| formula | space group | method | remark | result |
|---|---|---|---|---|
| YCoRu2Ga4 | R-3m | DFT-r2SCAN | metallic, and in good metals electrons carry most of the heat | ratio of bulk to shear moduli (K/G) 2.14; longitudinal sound velocity vL 4.94 km s⁻¹; transverse elastic wave velocity vt 2.65 km s⁻¹; average sound speed v_avg 2.96 km s⁻¹; Debye temperature (ΘD) 351 K; theoretical minimum κL 0.91 W/m-K |
| Co3 Fe1 Li3 O8 | C2/m, no. 12 | DFT-HSE06 | - | largest absolute integrated magnetization in any Fe atomic sphere 1.87 Bohr magnetons |
| As3 K6 Nb1 O1 | P2_13, no. 198 | r²SCAN+rVV10 | - | modulus of rigidity (G) 12.2 GPa; E-modulus 31.0 GPa; Poisson's ratio (μ) 0.27; mass per unit volume 2.86 g/cc; modulus of hydrostatic compression 22.5 GPa; universal anisotropy index A^U 0.11 |
| In2 Pd2 Rh1 Sn1 Y3 | Amm2, no. 38 | DFT-r2SCAN | - | occupation n_5s per In atom 1.1; EF-referenced center of mass of the occupied In 5s partial DOS -5.83 eV; occupation n_5p per In atom 2.2; EF-referenced center of mass of the occupied In 5p partial DOS -2.32 eV; occupation n_5s per Sn atom 1.3; EF-referenced center of mass of the occupied Sn 5s partial DOS -7.84 eV |